Calculations on wurtzite magnesium selenide (under biaxial strain of +1.5% in the (11-20) plane) with hybrid DFT (HSE06) yield a theoretical energy band gap of 3.5 eV. When unstrained MgSe (zinc blende, F-43m) is measured, the band gap is 4.05 eV (300 K).

With hybrid DFT (HSE06), we obtain for Cu5In (R32) a cell volume per atom of 14 Å³/atom.

With GFN1-xTB (tight binding), we obtain for GeSi10C (P3m1) (under biaxial strain of -2% in the (0001) plane) a cell volume per atom of 20 Å³/atom.

Calculations on GeTe2 (I4/mmm) with DFT (LDA) (remark: doubtful: it includes the strain energy of another functional's geometry) yield a formation enthalpy of 0.1 eV per atom.

With PET-MAD-S 1.6 (machine-learned potential), we obtain for MoAlC (P4/nmm) a formation enthalpy of 0.1 eV per atom.

Calculations on SnSi3 (P-6m2) with GFN1-xTB (tight binding) (remark: without LO-TO splitting) yield a highest phonon wavenumber at q = 0 (without LO–TO splitting) of 496 cm-1.

With RS-DDH, we obtain for Cd2SeTe (I-42d) (at a pressure of 1.5 GPa) a theoretical energy band gap of 1.5 eV.

Calculations on BeLi2Br4 (I-42m) with M06-SX yield a theoretical energy band gap of 6.6 eV.

Calculations on In2Ga3AlP2As4 (P1) with MACE-MPA-0 (machine-learned potential) yield a polycrystalline P-wave velocity of 4.749 km s⁻¹, a transverse wave speed cT in a polycrystalline solid of 2.546 km s⁻¹ and an elastic Debye temperature θD of 291.3 K.

With r²SCAN+D3(BJ), we obtain for ZrTiS4 (P-3m1) (-1.5% biaxial strain in the (0001) plane) an E_strain of 5.646 meV/atom and a direction-averaged in-plane stress σip (positive for tension) of -2.773 GPa.

With DFT (PBEsol), we obtain for TiNi3Pt (Cm) a formation enthalpy of -0.4 eV per atom.

Calculations on BaSnF6 (R-3m) with DSH yield a theoretical energy band gap of 11.2 eV.